Simulation summary

trigonal Bi$_3$Co (P$\bar{3}$m1) by r2SCAN+rVV10 (remark: the magnetic order is undecided) → magnetization M 0.47 Bohr magnetons per atom
PbZrF8 (I-4m2) by r2SCAN → magnetization M 0.00 Bohr magnetons per atom
orthorhombic Hf$_2$PdO$_6$ (Pnma) by r2SCAN → magnetization M 0.00 Bohr magnetons per atom
AlIrO3 (R3m) by r2SCAN → magnetization M 0.00 Bohr magnetons per atom